## C3S (R-3)
HSE06 hybrid DFT results
calculated lowest direct bandgap: 6.01 eV

## V4CrC4 (I4/m)
r2SCAN meta-GGA results
net spin moment: 0.00 Bohr magnetons per atom

## Ba2OS (Pnma)
r2SCAN meta-GGA results
crystallographic density Dx: 4.85 g/cm^3
cohesive energy of the solid: 5.03 eV atom⁻¹

## HfSeS (P-3m1)
r2SCAN+rVV10 results
heat of formation: -1.68 eV atom⁻¹

## phosphorus(III) chloride (Pnma)
HSE06 hybrid DFT results
calculated energy gap: 4.99 eV

## barium diiodide (P-3m1)
r2SCAN+rVV10 results
net spin moment: 0.00 Bohr magnetons per atom

## Cr3SBr7 (P3m1)
r2SCAN+rVV10 results
largest site-resolved magnetic moment: 2.79 μ_B
volume magnetization μ0M: 0.39 T
magnetic energy difference ΔE = E_other − EFM (lowest-energy other order): 1 meV per magnetic atom

## FeMnAs (Pnma)
r2SCAN meta-GGA results
crystallographic density Dx: 6.86 g/cm^3
cohesive energy of the solid: 3.78 eV atom⁻¹
N(EF): 0.282 per eV per atom